DFT results

two-atom system of uncharged Ti and Ir in free space, lowest potential curve found, separated-atom asymptote set to zero / scalar-relativistic CCSD(T) (remark: not checked against measurements; lacks spin-orbit coupling, which matters here) / interaction energy (1 Å apart) 132.4 eV / interaction energy (1.1 Å apart) 77.88 eV / interaction energy (1.2 Å apart) 44.55 eV / interaction energy (1.3 Å apart) 23.91 eV / interaction energy (1.4 Å apart) 11.26 eV / interaction energy (1.5 Å apart) 3.687 eV
two-atom system of uncharged Xe and Au in free space, lowest potential curve found, separated-atom asymptote set to zero / scalar-relativistic CCSD(T) (remark: not checked against measurements; less sure, as one determinant describes the pair poorly) / interaction energy (0.8 Å apart) 906.8 eV / interaction energy (0.9 Å apart) 570.8 eV
an isolated pair of neutral Y and W atoms, lowest electronic state found, relative to the separate atoms / scalar-relativistic r²SCAN (remark: not checked against measurements) / interaction energy (0.8 Å apart) 594.0 eV / interaction energy (0.9 Å apart) 361.8 eV / interaction energy (1 Å apart) 222.6 eV
two-atom system of uncharged He and Pb in free space, lowest potential curve found, separated-atom asymptote set to zero / scalar-relativistic r²SCAN (remark: not checked against measurements) / interaction energy (0.35 Å apart) 764.3 eV / interaction energy (0.4 Å apart) 542.1 eV / interaction energy (0.45 Å apart) 393.1 eV / interaction energy (0.5 Å apart) 291.3 eV
two-atom system of uncharged Ti and Pt in free space, lowest potential curve found, separated-atom asymptote set to zero / scalar-relativistic LDA (remark: not checked against measurements) / interaction energy (0.3 Å apart) 9596.2 eV / interaction energy (0.35 Å apart) 6414.0 eV / interaction energy (0.4 Å apart) 4386.7 eV / interaction energy (0.45 Å apart) 3078.1 eV / interaction energy (0.5 Å apart) 2220.1 eV / interaction energy (0.6 Å apart) 1225.4 eV
two-atom system of uncharged Ru and W in free space, lowest potential curve found, separated-atom asymptote set to zero / scalar-relativistic PBE0 (remark: not checked against measurements; lacks spin-orbit coupling, which matters here) / interaction energy (1.8 Å apart) -1.954 eV / interaction energy (2 Å apart) -3.252 eV
two-atom system of uncharged S and Tc in free space, lowest potential curve found, separated-atom asymptote set to zero / scalar-relativistic LDA (remark: not checked against measurements) / interaction energy (1.2 Å apart) 36.61 eV / interaction energy (1.3 Å apart) 20.97 eV / interaction energy (1.4 Å apart) 10.60 eV / interaction energy (1.5 Å apart) 3.965 eV / interaction energy (1.6 Å apart) -0.180 eV / interaction energy (1.8 Å apart) -4.218 eV
an isolated pair of neutral Ga and As atoms, lowest electronic state found, relative to the separate atoms / scalar-relativistic CCSD(T) (remark: not checked against measurements) / interaction energy (2.2 Å apart) -1.546 eV
two-atom system of uncharged Li and Pd in free space, lowest potential curve found, separated-atom asymptote set to zero / scalar-relativistic LDA (remark: not checked against measurements) / interaction energy (1.4 Å apart) 1.606 eV / interaction energy (1.5 Å apart) 0.260 eV / interaction energy (1.6 Å apart) -0.637 eV / interaction energy (1.8 Å apart) -1.649 eV
an isolated pair of neutral Ni and Xe atoms, lowest electronic state found, relative to the separate atoms / scalar-relativistic MP2 (remark: not checked against measurements; far from CCSD(T), as second order isn't enough) / interaction energy (1.5 Å apart) 13.64 eV / interaction energy (1.6 Å apart) 7.529 eV / interaction energy (1.8 Å apart) 1.084 eV / interaction energy (2 Å apart) -1.261 eV
two-atom system of uncharged N and Cs in free space, lowest potential curve found, separated-atom asymptote set to zero / scalar-relativistic ωB97M-V (remark: not checked against measurements) / interaction energy (0.2 Å apart) 7103.5 eV / interaction energy (0.25 Å apart) 4384.1 eV / interaction energy (0.3 Å apart) 2892.2 eV / interaction energy (0.35 Å apart) 2016.2 eV / interaction energy (0.4 Å apart) 1454.4 eV / interaction energy (0.45 Å apart) 1064.7 eV
two-atom system of uncharged Cr and I in free space, lowest potential curve found, separated-atom asymptote set to zero / scalar-relativistic ωB97M-V (remark: not checked against measurements) / interaction energy (1.3 Å apart) 50.14 eV / interaction energy (1.4 Å apart) 33.31 eV / interaction energy (1.5 Å apart) 21.83 eV / interaction energy (1.6 Å apart) 13.85 eV / interaction energy (1.8 Å apart) 4.405 eV / interaction energy (2 Å apart) -0.089 eV
two-atom system of uncharged Kr and Ta in free space, lowest potential curve found, separated-atom asymptote set to zero / scalar-relativistic CCSD(T) (remark: not checked against measurements; lacks spin-orbit coupling, which matters here) / interaction energy (3 Å apart) 0.168 eV / interaction energy (3.25 Å apart) 0.078 eV / interaction energy (3.5 Å apart) 0.025 eV
two-atom system of uncharged Al and Cl in free space, lowest potential curve found, separated-atom asymptote set to zero / scalar-relativistic LDA (remark: not checked against measurements) / interaction energy (1.5 Å apart) 1.771 eV / interaction energy (1.6 Å apart) -1.414 eV / interaction energy (1.8 Å apart) -4.645 eV
two-atom system of uncharged He and F in free space, lowest potential curve found, separated-atom asymptote set to zero / scalar-relativistic CCSD(T) (remark: not checked against measurements) / interaction energy (0.05 Å apart) 3830.8 eV / interaction energy (0.07 Å apart) 2469.7 eV / interaction energy (0.1 Å apart) 1502.4 eV / interaction energy (0.125 Å apart) 1074.2 eV / interaction energy (0.15 Å apart) 799.4 eV / interaction energy (0.2 Å apart) 473.7 eV
single gas-phase pair of neutral Zr atoms, lowest potential curve found, separated-atom asymptote set to zero / scalar-relativistic PBE0 (remark: not checked against measurements) / interaction energy (1.4 Å apart) 29.03 eV / interaction energy (1.5 Å apart) 16.51 eV / interaction energy (1.6 Å apart) 8.468 eV / interaction energy (1.8 Å apart) 0.480 eV / interaction energy (2 Å apart) -2.323 eV / interaction energy (2.2 Å apart) -2.921 eV
two-atom system of uncharged Na and Br in free space, lowest potential curve found, separated-atom asymptote set to zero / scalar-relativistic PBE0 (remark: not checked against measurements) / interaction energy (0.5 Å apart) 793.4 eV / interaction energy (0.6 Å apart) 465.4 eV / interaction energy (0.7 Å apart) 273.1 eV / interaction energy (0.8 Å apart) 162.8 eV / interaction energy (0.9 Å apart) 100.8 eV / interaction energy (1 Å apart) 65.13 eV
two-atom system of uncharged Si and W in free space, lowest potential curve found, separated-atom asymptote set to zero / scalar-relativistic Hartree-Fock (remark: not checked against measurements) / interaction energy (0.6 Å apart) 807.9 eV / interaction energy (0.7 Å apart) 477.9 eV / interaction energy (0.8 Å apart) 299.5 eV
two-atom system of uncharged V and Ir in free space, lowest potential curve found, separated-atom asymptote set to zero / scalar-relativistic Hartree-Fock (remark: not checked against measurements; lacks spin-orbit coupling, which matters here) / interaction energy (1.6 Å apart) 7.813 eV / interaction energy (1.8 Å apart) 3.576 eV
two-atom system of uncharged Ar and Sn in free space, lowest potential curve found, separated-atom asymptote set to zero / scalar-relativistic r²SCAN (remark: not checked against measurements) / interaction energy (1.2 Å apart) 71.57 eV / interaction energy (1.3 Å apart) 49.51 eV / interaction energy (1.4 Å apart) 34.10 eV / interaction energy (1.5 Å apart) 23.40 eV / interaction energy (1.6 Å apart) 16.02 eV / interaction energy (1.8 Å apart) 7.479 eV
two-atom system of uncharged K and Lu in free space, lowest potential curve found, separated-atom asymptote set to zero / scalar-relativistic r²SCAN (remark: not checked against measurements) / interaction energy (1.3 Å apart) 43.16 eV / interaction energy (1.4 Å apart) 30.35 eV / interaction energy (1.5 Å apart) 21.44 eV / interaction energy (1.6 Å apart) 15.29 eV / interaction energy (1.8 Å apart) 7.974 eV / interaction energy (2 Å apart) 4.211 eV
an isolated pair of neutral Si and Rb atoms, lowest electronic state found, relative to the separate atoms / scalar-relativistic Hartree-Fock (remark: not checked against measurements) / interaction energy (0.2 Å apart) 9762.4 eV / interaction energy (0.25 Å apart) 6048.8 eV / interaction energy (0.3 Å apart) 3936.1 eV / interaction energy (0.35 Å apart) 2695.3 eV / interaction energy (0.4 Å apart) 1933.9 eV / interaction energy (0.45 Å apart) 1438.1 eV
two-atom system of uncharged Ni and As in free space, lowest potential curve found, separated-atom asymptote set to zero / scalar-relativistic r²SCAN (remark: not checked against measurements) / interaction energy (2 Å apart) -2.227 eV
two-atom system of uncharged H and Sb in free space, lowest potential curve found, separated-atom asymptote set to zero / scalar-relativistic r²SCAN (remark: not checked against measurements) / interaction energy (0.05 Å apart) 9520.7 eV / interaction energy (0.07 Å apart) 5943.2 eV / interaction energy (0.1 Å apart) 3451.2 eV / interaction energy (0.125 Å apart) 2386.0 eV / interaction energy (0.15 Å apart) 1740.2 eV / interaction energy (0.2 Å apart) 1037.7 eV
two-atom system of uncharged H and Ga in free space, lowest potential curve found, separated-atom asymptote set to zero / scalar-relativistic CCSD(T) (remark: not checked against measurements) / interaction energy (0.25 Å apart) 413.7 eV / interaction energy (0.3 Å apart) 266.7 eV / interaction energy (0.35 Å apart) 179.6 eV / interaction energy (0.4 Å apart) 125.8 eV / interaction energy (0.45 Å apart) 91.19 eV / interaction energy (0.5 Å apart) 68.00 eV
two-atom system of uncharged Mg and Cl in free space, lowest potential curve found, separated-atom asymptote set to zero / scalar-relativistic LDA (remark: not checked against measurements) / interaction energy (0.9 Å apart) 79.14 eV / interaction energy (1 Å apart) 54.64 eV / interaction energy (1.1 Å apart) 37.90 eV / interaction energy (1.2 Å apart) 25.49 eV / interaction energy (1.3 Å apart) 16.15 eV / interaction energy (1.4 Å apart) 9.332 eV
two-atom system of uncharged Ti and Nb in free space, lowest potential curve found, separated-atom asymptote set to zero / scalar-relativistic CCSD(T) (remark: not checked against measurements) / interaction energy (1.5 Å apart) 4.705 eV / interaction energy (1.6 Å apart) 1.173 eV
an isolated pair of neutral Hf and Pb atoms, lowest electronic state found, relative to the separate atoms / scalar-relativistic r²SCAN (remark: not checked against measurements; lacks spin-orbit coupling, which matters here) / interaction energy (1.2 Å apart) 141.6 eV / interaction energy (1.3 Å apart) 94.11 eV / interaction energy (1.4 Å apart) 62.65 eV / interaction energy (1.5 Å apart) 41.70 eV / interaction energy (1.6 Å apart) 27.53 eV / interaction energy (1.8 Å apart) 11.23 eV
an isolated pair of neutral Kr and Lu atoms, lowest electronic state found, relative to the separate atoms / scalar-relativistic Hartree-Fock (remark: not checked against measurements) / interaction energy (2.4 Å apart) 2.019 eV / interaction energy (2.6 Å apart) 1.267 eV / interaction energy (2.8 Å apart) 0.837 eV / interaction energy (3 Å apart) 0.549 eV / interaction energy (3.25 Å apart) 0.331 eV / interaction energy (3.5 Å apart) 0.198 eV
two-atom system of uncharged He and In in free space, lowest potential curve found, separated-atom asymptote set to zero / scalar-relativistic MP2 (remark: not checked against measurements) / interaction energy (0.3 Å apart) 863.1 eV / interaction energy (0.35 Å apart) 594.9 eV / interaction energy (0.4 Å apart) 419.8 eV / interaction energy (0.45 Å apart) 303.8 eV / interaction energy (0.5 Å apart) 225.5 eV / interaction energy (0.6 Å apart) 132.9 eV
two-atom system of uncharged Ar and Mo in free space, lowest potential curve found, separated-atom asymptote set to zero / scalar-relativistic MP2 (remark: not checked against measurements) / interaction energy (0.35 Å apart) 3760.8 eV / interaction energy (0.4 Å apart) 2623.9 eV / interaction energy (0.45 Å apart) 1870.9 eV / interaction energy (0.5 Å apart) 1377.2 eV / interaction energy (0.6 Å apart) 800.4 eV / interaction energy (0.7 Å apart) 492.8 eV
an isolated pair of neutral Mg and Ca atoms, lowest electronic state found, relative to the separate atoms / scalar-relativistic LDA (remark: not checked against measurements) / interaction energy (0.9 Å apart) 101.2 eV / interaction energy (1 Å apart) 71.76 eV / interaction energy (1.1 Å apart) 50.27 eV / interaction energy (1.2 Å apart) 34.53 eV / interaction energy (1.3 Å apart) 23.88 eV / interaction energy (1.4 Å apart) 16.87 eV